Formula & Case & Functional & Remark & Overall kinetic barrier (largest E$_{later}$ − E$_{earlier}$ over all pairs of states, counting desorption) [eV] \\
\hline
(101)-oriented alpha-cristobalite SiO$_{2}$ with a silanol number of 4.9 OH/nm2 (all single silanols) & reaction O-Nb(OEt)4* + H2O → O-Nb(OH)(OEt)3* + EtOH (co-reactant's ligand exchange; following O-H* + Nb(OEt)5 → O-Nb(OEt)4* + EtOH; the grafted Nb is bonded to one O and one OH of the surface), 1.63 nm² cell & rev-vdW-DF2//r²SCAN+rVV10 & r2SCAN+rVV10 missed its lab check on barriers; the path ends above the lowest product, and the step's own rise may be far lower & 1.44 \\